The (110) surface of RuCuAl2 [Fm-3m] (10.5 Å film) was studied in BEEF-vdW (remark: doubtful: it includes the strain energy of another functional's geometry), where its specific surface energy equals 1.46 J m-2.

A (101̄1)-oriented surface of Y₂Ni₂Se [R3̄m] (13.4 Å thin film) was studied in PET-OMat-S (machine-learned potential), where its specific surface energy equals 1.17 J m-2.

The (110) surface of VCo8 [I4/mmm] (10.4 Å film) was studied in r2SCAN meta-GGA (remark: doubtful), where its specific surface energy equals 2.48 J m-2.

The (010) surface of AgBi2Se3Cl [P21/m] (4.1 Å film) was studied in HSE06 hybrid DFT (remark: doubtful: it includes the strain energy of another functional's geometry), where its specific surface energy equals 0.17 J m-2.

A (112̄0)-oriented surface of Sr₂AuN [R3̄m] (7.6 Å thin film) was studied in rev-vdW-DF2, where its specific surface energy equals 0.79 J m-2.

A (100)-oriented surface of SrNiGeN [P4/nmm] (3.8 Å thin film) was studied in PET-OMat-S (machine-learned potential), where its specific surface energy equals 0.92 J m-2.

The (10-10) surface of Nb2CuAl3 [P63/mmc] (8.8 Å film) was studied in GGA-PBEsol, where its specific surface energy equals 2.27 J m-2.

Within optB88-vdW, a (101̄1)-oriented surface of Sc₄HfN₄ [R3̄m] (11.0 Å thin film) (remark: doubtful: it includes the strain energy of another functional's geometry) is found to have a specific surface energy of 2.56 J m-2.

Within PET-OMat-S+D3(BJ) (machine-learned potential), the (010) surface of Cd5STe4 [Cm] (6.8 Å film) is found to have a specific surface energy of 0.40 J m-2.

A (110)-oriented surface of SrCu₃Ge₂ [C2/m] (7.8 Å thin film) was studied in r2SCAN meta-GGA, where its specific surface energy equals 1.09 J m-2.

The (100) surface of ZrMn2B2 [I4/mmm] (8.4 Å film) was studied in GGA-PBEsol, where its specific surface energy equals 3.19 J m-2.

A (010)-oriented surface of Mg₂AgInSe₄ [Cm] (6.4 Å thin film) was studied in PET-OMAD-S (machine-learned potential), where its specific surface energy equals 0.41 J m-2.

A (112̄0)-oriented surface of SrCaNi₃ [P3m1] (6.0 Å thin film) was studied in r2SCAN meta-GGA, where its specific surface energy equals 1.01 J m-2.

The (10-10) surface of Sc3RuGa2Al3 [P-62m] (17.2 Å film) was studied in MACE-MPA-0 (machine-learned potential), where its specific surface energy equals 1.35 J m-2.

Within DFT-LDA, a (110)-oriented surface of MgZrIrIn [F4̄3m] (4.6 Å thin film) (remark: doubtful: it includes the strain energy of another functional's geometry) is found to have a specific surface energy of 1.74 J m-2.

A (110)-oriented surface of PdAu₂Sn₂Sb₂ [C2/m] (7.9 Å thin film) was studied in GGA-PBEsol, where its specific surface energy equals 0.69 J m-2.

A (100)-oriented surface of BeZn₄Se₃Te₂ [Imm2] (8.1 Å thin film) was studied in r2SCAN meta-GGA, where its specific surface energy equals 0.34 J m-2.

Within MACE-MPA-0 (machine-learned potential), the (10-10) surface of Mg3PtGa3Ge2 [P-62m] (5.8 Å film) is found to have a specific surface energy of 0.70 J m-2.

Within mBEEF, a (110)-oriented surface of CsCl-type LiTl (21.7 Å thin film) (remark: doubtful: it includes the strain energy of another functional's geometry) is found to have a specific surface energy of 0.44 J m-2.

Within HSE06 hybrid DFT, a (100)-oriented surface of CuInGa₃ [P2₁/m] (11.9 Å thin film) (remark: doubtful: it includes the strain energy of another functional's geometry) is found to have a specific surface energy of 0.63 J m-2.

Within r²SCAN+D3(BJ), a (110)-oriented surface of Ca₂Ti₃O₈ [C2/m] (10.4 Å thin film) is found to have a specific surface energy of 1.17 J m-2.

The (010) surface of La2PdGe2 [C2/m] (8.8 Å film) was studied in vdW-DF3-opt1 (remark: doubtful: it includes the strain energy of another functional's geometry), where its specific surface energy equals 1.32 J m-2.

A (112̄0)-oriented surface of CsAcS₂ [R3m] (6.6 Å thin film) was studied in r²SCAN+rVV10, where its specific surface energy equals 0.75 J m-2.

Within SevenNet-0 (machine-learned potential), a (010)-oriented surface of Pb₄SnS₃Se₂ [Cm] (4.2 Å thin film) is found to have a specific surface energy of 0.13 J m-2.

A (100)-oriented surface of CaPd₂In₇ [I4/mmm] (9.2 Å thin film) was studied in HSE06 hybrid DFT (remark: doubtful: it includes the strain energy of another functional's geometry), where its specific surface energy equals 0.77 J m-2.

The (100) surface of CaGa4 [I4/mmm] (10.8 Å film) was studied in GGA-PBEsol, where its specific surface energy equals 0.75 J m-2.

Within GGA-PBEsol, a (100)-oriented surface of SrCo₂GeP [I4mm] (3.8 Å thin film) is found to have a specific surface energy of 1.49 J m-2.

A (101̄0)-oriented surface of Na₃Sr₃Sb₂Bi [P6̄2m] (7.1 Å thin film) was studied in PET-OMat-S (machine-learned potential), where its specific surface energy equals 0.54 J m-2.

Within r2SCAN meta-GGA, a (101)-oriented surface of Hf₂TiRh₃ [P4/mmm] (8.8 Å thin film) is found to have a specific surface energy of 2.21 J m-2.

Within HSE06 hybrid DFT, a (100)-oriented surface of Mg₂ZnS₂Se [Cmc2₁] (6.0 Å thin film) is found to have a specific surface energy of 0.60 J m-2.

The (11-20) surface of Y2Cu2GeSn [P3m1] (6.5 Å film) was studied in MACE-MPA-0 (machine-learned potential), where its specific surface energy equals 1.21 J m-2.

A (100)-oriented surface of BaMgS₂ [Pnma] (14.3 Å thin film) was studied in r2SCAN meta-GGA, where its specific surface energy equals 0.69 J m-2.